Calculated properties

La2MnO6Si (P4/mmm) by DFT-PBE (remark: doubtful: it includes the strain energy of another functional's geometry) → heat of formation -2.77 eV atom⁻¹
Ba2LaNbO6 (Fm-3m) by DFT (LDA) → heat of formation -3.37 eV atom⁻¹
PbZnSb4O12 (P-31m) by DFT-PBEsol → heat of formation -1.46 eV atom⁻¹
FNbSe2 (Amm2) by vdW-DF-cx → heat of formation -1.12 eV atom⁻¹